Computed values

Au on Si's site next to interstitial Fe in diamond cubic Si in Fd-3m (charge +1, spin 1, about Cs symmetry, nucleus: Si with 3 Si at 2.36 to 2.38 Å, 1 Au at 2.49 Å and 1 Fe at 2.57 Å, 2.57 Å from the atom with the most spin, mean of 2 alike) was studied in DFT-HSE06 (remark: may be spin-contaminated; the isotropic part lacks core polarization), where its eigenvalue of A(²⁹Si) closest to zero equals 4.70 MHz, its ²⁹Si principal hyperfine coupling constant (intermediate in magnitude) equals 12.3 MHz and its largest-magnitude principal value of the ²⁹Si hyperfine tensor equals 28.7 MHz.
A Mg–C defect pair (Mg(Si)–C(Si)) in beta-Si₃N₄ in P6₃/m (charge -1, spin 1/2, about C1 symmetry, nucleus: Si with 4 N at 1.68 to 1.75 Å, 3.24 Å from the atom with the most spin) was studied in DFT-HSE06 (remark: the isotropic part lacks core polarization), where its eigenvalue of A(²⁹Si) closest to zero equals 10.0 MHz, its ²⁹Si principal hyperfine coupling constant (intermediate in magnitude) equals 11.5 MHz and its largest-magnitude principal value of the ²⁹Si hyperfine tensor equals 12.6 MHz.
A C–Al defect pair (C(Si)–Al(Si)) in 3C-SiC (3C polytype, charge 0, spin 1/2, about Cs symmetry, nucleus: Si with 4 C at 1.88 to 1.93 Å, 3.31 Å from the atom with the most spin, mean of 2 alike) was studied in DFT-HSE06 (remark: the isotropic part lacks core polarization), where its eigenvalue of A(²⁹Si) closest to zero equals 4.42 MHz, its ²⁹Si principal hyperfine coupling constant (intermediate in magnitude) equals 5.04 MHz and its largest-magnitude principal value of the ²⁹Si hyperfine tensor equals 5.33 MHz.